Calculated properties

At the r²SCAN+rVV10 level, monoclinic Sc₃BiSeTe₅ in Cm ((100) in-plane biaxial strain of -1%) shows an a of 20.67 angstrom, a lattice constant b of 4.072 angstrom, a c of 7.140 angstrom, a crystallographic density Dx of 5.896 g/cm3, an average distance from each atom to its closest neighbor of 2.864 angstrom and a shortest Se–X distance (X in the first shell) of 2.857 angstrom. According to PBEsol, Sc2ZnSnN4 in Pm has an a of 5.294 angstrom, a lattice constant b of 3.461 angstrom, a c of 6.005 angstrom, a crystallographic density Dx of 4.982 g/cm3, an average distance from each atom to its closest neighbor of 2.049 angstrom and an angle β between the conventional lattice vectors a and c of 90.06 degrees.